## Ce4WO10 [I4/m]
HSE06 hybrid DFT results
calculated min. direct gap: 1.40 eV

## BiGa₂AlS₆ [C2/c]
r2SCAN meta-GGA results
electron band mass: 0.50 mₑ

## YZr₂Co₃ [P4/mmm]
r2SCAN meta-GGA results
heat of formation: -0.26 eV atom⁻¹

## Ti₂VTe₆ [C2/m]
r2SCAN+rVV10 results
elastic constant C46: 9.4 GPa

## K3LiBe2H8 [P-3m1]
r2SCAN meta-GGA results
absolute value of the nuclear quadrupole coupling constant of beryllium: 0.294 MHz
highest pure quadrupole resonance frequency of beryllium: 0.147 MHz

## Ba2AmSbO6 [R-3]
r2SCAN meta-GGA results
in-plane (ab) hole effective mass: 2.9 mₑ
hole effective mass along c: 4.0 mₑ

## V₂MoRu₃ [P4/mmm]
r2SCAN meta-GGA results
bulk modulus B0: 268 GPa

## Sc5Ni2Ru [I4/mcm]
r2SCAN meta-GGA results
Sc 3d contribution to N(EF) in states per eV per Sc atom: 0.82
Ni 3d contribution to N(EF) in states per eV per Ni atom: 0.41
Ru 4d contribution to N(EF) in states per eV per Ru atom: 0.18